First-principles data

When fluorine interstitial in an platinum(111)/amorphous HfO2/platinum(111) stack (interface #1, 1.9 Å from the electrode's outermost atomic layer, 9.9×10¹³/cm²) is calculated with DFT (r2SCAN) (remark: one site in one model; only metastable here), the electron transfer to the electrode from the defect (QTAIM/Bader), number of electrons is -0.51, the minimum bond length at the F atom (F–Hf bond) is 2.22 Å and the Bader charge on F is -0.78 e. When the reaction Mo(CO)6 → MoC6O6(NH2)* (in which the surface's Si-N bond parts, with what it took from the surface in brackets) at a full inhibitor layer of butyltrihydroxysilane (bound by Si(nBu)(OH)3 + NH2* → SiC4H11O3* + NH3; 3.4 per nm²) on amorphous Si3N4 with 4.3 NH2 and 4.3 NH per nm² (1.16 nm² cell, gas at 10 Pa) is calculated with transition-state theory on rev-vdW-DF2//r²SCAN+rVV10 (remark: not checked against measurements; from a constrained structure, not a true saddle; its edge-sharing tetrahedra may be unusually reactive; one patch of a glass that a learned potential made; the final products' energy is unknown; the slab has a lower form; with estimated vibrations), the base-10 logarithm of the per-site net rate in s⁻¹ at 150 °C, assuming no competing reactions is -49.1, the base-10 logarithm of the per-site net rate in s⁻¹ at 250 °C, assuming no competing reactions is -39.8 and the base-10 logarithm of the per-site net rate in s⁻¹ at 350 °C, assuming no competing reactions is -33.4. We ran DFT (PBEsol) on rutile-phase TiO2 with 1 substitutional S on the O sublattice per 8-formula-unit supercell (stress-free, space group Cm, the ideal rutile cell's axes a ≤ b) (remark: not checked against measurements; the cell is polar, so this may be a frozen ferroelectric's response; undoped rutile TiO2 comes out much too soft; includes local shifts around the defects) and found that its ionic polarization calculated from formal charges is 31.7 μC/cm². When a Zn atom (neighbours O at 1.87, 1.88 and 1.99 Å; nearest metal Ga at 2.98 Å; 1.96 Å from the defect) at an O vacancy (charge +1; the missing O was bonded to 1 Ga and 2 Zn; nearest metals Ga at 1.8 Å, Zn at 2.0 Å, Zn at 2.8 Å, Zn at 3.0 Å and Zn at 3.3 Å) in amorphous InGaZnO_x (In/Ga/Zn molar ratio 2/1/1) is calculated with DFT (r2SCAN) (remark: not checked against measurements; a learned potential made the glass; the isotropic part lacks core polarization; this form is never the stable one in HSE06), the ⁶⁷Zn Fermi contact coupling constant is 19.5 MHz, the smallest-magnitude principal value of the ⁶⁷Zn hyperfine tensor is 10.2 MHz, the intermediate-magnitude ⁶⁷Zn A-tensor principal component is 17.1 MHz and the principal ⁶⁷Zn HFCC (largest in magnitude) is 31.2 MHz. We ran RPBE on Mn at the [001] Σ13 (510) symmetric tilt grain boundary in fcc Cu (0.98 nm² per solute atom) (remark: only its sign in r2SCAN was checked against measurements) and found that its Rice-Wang strengthening energy per solute atom (positive = strengthening, negative = embrittling), solute in its most stable site on either fracture surface is 0.52 eV. When an unsupported 6-cation-layer HfO2 (001) slab cleaved from the monoclinic P21/c phase (substitutional NH on O sites, 1 per side per 26 Å² cell) is calculated with one-shot HSE06 on r²SCAN+rVV10 orbitals and geometries (remark: not checked against measurements; sensitive to the arrangement of H; the k-mesh can miss a band edge), the ionization energy averaged over both surfaces is 6.18 eV, the electron affinity averaged over both surfaces is 1.86 eV and the computed E_gap (counting any surface states) is 4.3 eV. We ran DD-PBE0 on O interstitial in amorphous In-Ga-O (In:Ga = 1:2) (remark: a learned potential made the glass; not checked against measurements, and a related check on crystals missed) and found that its σ of ε(0/-2) over sites is 0.20 eV and its RMS deviation of E(0/-2) − EV from its site average is 0.21 eV. We ran ωB97M-V//ωB97X-D3(BJ) on gaseous PbO2 (name: lead dioxide) and found that its energy of the optimised, rearranged cation relative to the vertically ionised molecule is -3.74 eV and its negative-ion energy change on relaxing from the neutral's geometry is -1.27 eV. When SiGe (F-43m) at a substitutional C doping level of 8.7×10²⁰ cm⁻³ (Si-site dopant fraction x = 3.7%) (ordered alloy, periodic dopants in charge state q = 0, undoped lattice parameters from r2SCAN, w/o SOC) is calculated with TASK on r²SCAN geometries (remark: not checked against measurements), the computed Eg (undoped host) is 1.106 eV. We ran r²SCAN+rVV10 on the reaction Mo(cht)(CO)3 → Mo(cht)(CO)2* + CO (Mo(cht)(CO)3 = tricarbonyl(cycloheptatriene)molybdenum) on amorphous Al2O3 with 7.2×10¹⁴ OH/cm² (A = 1.11 nm² per cell) (remark: this method missed its lab check on barriers; one patch of a glass that a learned potential made; the slab has a lower form) and found that its activation energy from the adsorbed state is 1.37 eV and its saddle-point energy relative to the isolated reactants is 0.20 eV. When the reaction Ti(N(CH3)2)2Cl* + AlH(CH3)2Cl* → TiH(N(CH3)2)2Cl* + Al(CH3)2Cl* on Al-terminated γ-TiAl(110) is calculated with optB88-vdW//rev-vdW-DF2 (remark: this method puts whole depositions too far uphill; a bond is so stretched that an adsorbate may be little more than its pieces), the reaction energy with each species adsorbed separately is -0.43 eV. When TS2 of the aqueous Ge(SiH3)(OH)2-SiH3 + HF + H3O⁺ reaction (Ge–Si cleavage, cluster model of SiGe) (3 further explicit waters, etchant at 1 mol/L, its parts already together, associative path; at this point: Ge-Si breaks and H transfer) is calculated with B3LYP-D4/C-PCM, the Ge–Si(leaving group) distance is 3.672 Å and the absolute value of the imaginary frequency is 32 cm^-1. We ran PBEsol ΔSCF on r²SCAN geometries on an added O atom (bonded to 5 Ti at 2.08 to 2.20 Å; 2.3 Å into the electrode from the electrode's outer plane) at interstitial O (2.3 Å into the electrode from the electrode's outer plane) in a stack of a-HfO2 between two TiN(001) contacts (5.2 extra O/nm²) (remark: atoms' shifts narrowly missed their lab check; one small model of the interface; the stack has a lower, rebuilt form; includes a wider rearrangement of the stack) and found that its XPS binding energy of O 1s with respect to the Fermi level, calibrated to a single experimental line is 530.96 eV. We ran vdW-DF2 on Hf(OEt)4 adsorbed on bare W(110) (coverage 0.67 per nm², intact) and found that its shortest interfacial Hf-W bond, adsorbate Hf to substrate W is 2.87 Å. When one impact of a neutral 25 eV Ar atom on Br-terminated Si(100)-(2×1) (one Br per dimer atom) (incident along the normal, aimed at a point 0.1 Å from the highest Si atom, on a line that passes 0.77 Å from Br 2.1 Å above the top and 0.10 Å from Si at the top, slab at 0 K, at the moment of the greatest force on the projectile) is calculated with r²SCAN+rVV10 on r²SCAN geometries (remark: not checked against measurements; one trajectory, not a mean), the potential energy with respect to the substrate at rest and the projectile at infinite separation is 14.43 eV. We ran PBE0-D3(BJ) on the gas-phase reaction MgMe2 + NH3 → MgMe(NH2) + CH4 and found that its magnitude of the imaginary vibrational frequency at the first-order saddle point is 1378 cm^-1, its RTS(N-H) for bond breaking is 1.320 Å, its RTS(Mg-C) for bond breaking is 2.273 Å, its forming C-H bond length in the transition state is 1.449 Å and its forming Mg-N bond length in the transition state is 2.031 Å.